First-principles data

At the r²SCAN+rVV10 level, HfScBa2S6 (Fm-3m) shows a reflectance at a wavelength of 450 nm of 27 %, a reflectance at a wavelength of 550 nm of 25 %, a reflectance at a wavelength of 633 nm of 22 % and a reflectance at a wavelength of 650 nm of 22 %.

According to r²SCAN, In3Pt4Mg (I4/mmm) has a reflectance at a wavelength of 450 nm of 47 %, a reflectance at a wavelength of 550 nm of 60 %, a reflectance at a wavelength of 633 nm of 63 % and a reflectance at a wavelength of 650 nm of 64 %.

At the r²SCAN level, Pt6NiBa2Si (R-3m) shows a reflectance at a wavelength of 450 nm of 54 %, a reflectance at a wavelength of 550 nm of 54 %, a reflectance at a wavelength of 633 nm of 56 % and a reflectance at a wavelength of 650 nm of 57 %.

At the r²SCAN level, Au4Ag3Ge (I4/mmm) shows a reflectance at a wavelength of 450 nm of 63 %, a reflectance at a wavelength of 550 nm of 69 %, a reflectance at a wavelength of 633 nm of 71 % and a reflectance at a wavelength of 650 nm of 72 %.